[optB88-vdW] CuPt-type GaAs₀.₅Sb₀.₅: calculated bandgap energy = 0.00 eV; vs lab value: GaAs0.5Sb0.5 (alloy, F-43m): band gap = 0.81 eV
[DFT (PBE)] CrWB₂ (space group Amm2, #38): ΔHf = -0.43 eV/atom